First-principles data

[r²SCAN+rVV10] bare TiN(100) slab, reaction Mo(cht)(CO)3 → Mo(cht)(CO)2* + CO* (and then CO leaves to the gas; Mo(cht)(CO)3 = tricarbonyl(cycloheptatriene)molybdenum) at a full inhibitor layer of acetylacetone (enol) (bound by Hacac → C5H7O2* + ½ H2; 3.4 per nm²), less one molecule per cell,, 1.78 nm² supercell (remark: not checked against measurements; a spectator ligand has slipped on or left its metal): apparent activation energy relative to the separated reactants = 0.38 eV, activation barrier from the adsorbed state = 1.21 eV, TS energy on the inhibited surface relative to that on the uninhibited surface, each at its best site = 1.44 eV, reaction energy from the separated reactants to the adsorbed products = -0.10 eV, energy of the separated products relative to the separated reactants = 0.84 eV
[transition-state theory on rev-vdW-DF2//r²SCAN+rVV10] amorphous HfO2 with 6.7 OH per nm², reaction Hf(NEtMe)4 → HfC12H32N4(H)* (in which the surface's O-H bond parts, with what it took from the surface in brackets; Hf(NEtMe)4 = tetrakis(ethylmethylamido)hafnium) at a full inhibitor layer of (dimethylamino)trimethylsilane (bound by SiMe3(NMe2) + H* → SiC3H9* + C2H7N; 2.5 per nm²), less one molecule per cell,, 1.19 nm² cell, gas at 10 Pa (remark: not checked against measurements; a product has no bond to the surface, and might desorb; crowded by its periodic images; one patch of a glass that a learned potential made; the product can fall back, so it assumes a further step that takes 1 s; with estimated vibrations): log10 of the net rate per site in s⁻¹ at 150 °C, for this reaction in the absence of competing ones = -10.1, log10 of the net rate per site in s⁻¹ at 250 °C, for this reaction in the absence of competing ones = -11.7, log10 of the net rate per site in s⁻¹ at 350 °C, for this reaction in the absence of competing ones = -12.7
[r²SCAN+rVV10] Ru(0001) (clean surface), reaction SiH2(NEt2)2 → SiH(NEt2)2* + H* (SiH2(NEt2)2 = bis(diethylamino)silane) at a full inhibitor layer of butanethiol (bound by BuSH → C4H9S* + ½ H2; 5.7 per nm²), less one molecule per cell,, 1.57 nm² supercell (remark: not checked against measurements): reaction energy from the separated reactants to the adsorbed products = 0.06 eV
[transition-state theory on r²SCAN+rVV10] Cu(111) (clean surface), dicarbonyl(cyclopentadienyl)cobalt adsorbed on a full inhibitor layer of butanethiol (bound by BuSH → C4H9S* + ½ H2; 6.1 per nm²), less one molecule per cell,, 1.48 nm² supercell (remark: not checked against measurements; with estimated vibrations): base-10 logarithm of the rate constant for desorption of the intact molecule in s⁻¹ at 150 °C = 12.6
[transition-state theory on r²SCAN+rVV10] amorphous SiO₂ with 4.1 OH/nm², reaction O-H* + HfCl4 → O-HfCl3* + HCl at a full inhibitor layer of (dimethylamino)dimethyl(3,3,3-trifluoropropyl)silane (bound by SiMe2(C2H4CF3)(NMe2) + H* → SiC5H10F3* + C2H7N; 2.1 per nm²), less one molecule per cell,, in-plane cell area 1.45 nm², pressure of the gas 10 Pa (remark: not checked against measurements; one patch of a glass that a learned potential made; the slab has a lower form; with estimated vibrations): log10 of the net rate per site in s⁻¹ at 150 °C, for this reaction in the absence of competing ones = 3.2, log10 of the net rate per site in s⁻¹ at 250 °C, for this reaction in the absence of competing ones = 2.5, log10 of the net rate per site in s⁻¹ at 350 °C, for this reaction in the absence of competing ones = 2.0
[transition-state theory on HSE06-D3(BJ)//r²SCAN+rVV10] a-Si₃N₄ with 4.3 NH₂/nm² and 4.3 NH/nm², tetrakis(dimethylamido)hafnium adsorbed on a full inhibitor layer of 1,2-ethanedithiol (bound by ethanedithiol + NH2* → C2H5S2* + NH3; 3.4 per nm²), less one molecule per cell,, 1.16 nm² supercell (remark: not checked against measurements; one patch of a glass that a learned potential made; the reference layer relaxed to a lower form; the slab has a lower form; with estimated vibrations): Arrhenius parameter E_a of molecular desorption at 250 °C = 0.95 eV, base-10 logarithm of the rate constant for desorption of the intact molecule in s⁻¹ at 150 °C = 9.0, base-10 logarithm of the rate constant for desorption of the intact molecule in s⁻¹ at 250 °C = 11.2, base-10 logarithm of the rate constant for desorption of the intact molecule in s⁻¹ at 350 °C = 12.7
[transition-state theory on rev-vdW-DF2//r²SCAN+rVV10] amorphous Al₂O₃ with 7.2 OH/nm², reaction O-H* + GaCl3 → O-GaCl2* + HCl at a full inhibitor layer of aniline (bound by aniline + OH* → C6H6N* + H2O; 4.5 per nm²), in-plane cell area 1.11 nm², pressure of the gas 10 Pa (remark: not checked against measurements; from a constrained structure, not a true saddle; one patch of a glass that a learned potential made; the slab has a lower form; the top may be a constrained point on the way into the layer; with estimated vibrations): log10 of the net rate per site in s⁻¹ at 150 °C, for this reaction in the absence of competing ones = -16.4, log10 of the net rate per site in s⁻¹ at 250 °C, for this reaction in the absence of competing ones = -13.7, log10 of the net rate per site in s⁻¹ at 350 °C, for this reaction in the absence of competing ones = -11.9
[r²SCAN+rVV10] Si(100)(2×1) saturated with one NH₂/H pair per dimer (all NH₂ on one side of the row), bis(ethylcyclopentadienyl)ruthenium adsorbed on a full inhibitor layer of butanethiol (bound by BuSH + NH2* → C4H9S* + NH3; 3.4 per nm²), 1.18 nm² supercell (remark: not checked against measurements): molecular adsorption energy (negative if bound) = -0.69 eV
[transition-state theory on HSE06-D3(BJ)//r²SCAN+rVV10] H-terminated Ge(100)-(2×1), one H per surface dimer atom, reaction Ge-H* + MoO2Cl2 → Ge-MoO2Cl* + HCl, in-plane cell area 1.28 nm², pressure of the gas 10 Pa (remark: r2SCAN+rVV10 missed its lab check on sticking probabilities; with estimated vibrations): log10(k/s⁻¹) from the adsorbed state at 250 °C = 3.1
[r²SCAN+rVV10] bare cubic TaN(100), distorted, reaction pyridine → C5H4N* + H* (by C-H scission, with the H going to the surface's N), 1.54 nm² cell (remark: a structure isn't fully relaxed; the ideal slab's distortion is peculiar to this cell): q_Bader of the reacting Ta atom at the transition state = 1.95 e, q_Bader of the reacting N atom at the transition state = -1.57 e, q_Bader of the reacting C atom at the transition state = -0.04 e, q_Bader of the reacting H atom at the transition state = 0.42 e
[transition-state theory on optB88-vdW//r²SCAN+rVV10] molybdenum (110) surface with an ordered (2×1) oxygen adlayer in three-fold hollows at half-monolayer coverage, reaction [C4H9S]* + MoO2Cl2 → Cl* + [C4H9S]MoO2Cl at a full inhibitor layer of butanethiol (bound by BuSH → C4H9S* + ½ H2; 5.0 per nm²), less one molecule per cell,, in-plane cell area 1.82 nm², pressure of the gas 10 Pa (remark: not checked against measurements; from a constrained structure, not a true saddle; the products lie above the transition state; the reference layer relaxed to a lower form; the top may be a constrained point on the way into the layer; with estimated vibrations): k_B T² d ln k/dT for the reaction from the adsorbed state at 400 °C = 0.18 eV, log10(k/s⁻¹) from the adsorbed state at 400 °C = 10.5, log10(k_−1/s⁻¹) for the reverse step at 400 °C = 11.4, lg of the reactive collision probability at the surface at 400 °C = -5.8
[transition-state theory on HSE06-D3(BJ)//r²SCAN+rVV10] 4H-SiC(0001), with one OH on each top Si atom, methoxo(methyl)bis(methylcyclopentadienyl)hafnium adsorbed, 0.98 nm² cell, gas at 10 Pa (remark: not checked against measurements; on the hexagonally stacked one of this polytype's two terraces): log10 θ_mol,eq (fractional, non-reactive) at 250 °C = -7.3
[r²SCAN+rVV10] Co(0001) (clean surface), MoO2Cl2 adsorbed on a full inhibitor layer of butanal (bound by butanal → C4H7O* + ½ H2; 6.1 per nm²), less one molecule per cell,, 1.47 nm² supercell (remark: not checked against measurements; it binds more strongly between the inhibitors; the reference layer relaxed to a lower form): molecular adsorption energy (negative if bound) = -0.44 eV
[transition-state theory on optB88-vdW//r²SCAN+rVV10] amorphous WO3 with 4.1 OH per nm² (a model of tungsten's native oxide), carrying the product of O-H* + MoCp2H2 → O-MoH2(C5H5)* + CpH, reaction MoH2(C5H5)* + H2 → MoH3(C5H5)* + H* (with that H on an atom that held the fragment), 1.46 nm² cell, gas at 10 Pa (remark: not checked against measurements; a higher saddle may lie on the way; an unconfirmed saddle; its electronic state is in doubt; one patch of a glass that a learned potential made): log10(k_−1/s⁻¹) for the reverse step at 250 °C = 4.8
[r²SCAN+rVV10] bare NiAl(110) slab, reaction MoO2Cl2 → MoOCl2* + O* at a full inhibitor layer of butanethiol (bound by BuSH → C4H9S* + ½ H2; 6.5 per nm²), 0.92 nm² supercell (remark: not checked against measurements; from a constrained structure, not a true saddle; includes a rearrangement of the surface; the inhibitors move aside, over an unknown barrier; the top may be a constrained point on the way into the layer): apparent activation energy relative to the separated reactants = 0.87 eV, TS energy on the inhibited surface relative to that on the uninhibited surface, each at its best site = 2.94 eV